compound	space group	functional	softest optical mode frequency at q = 0 (negative if unstable) [1/cm]
Ta5Pt	Cmmm	r2SCAN meta-GGA	101.8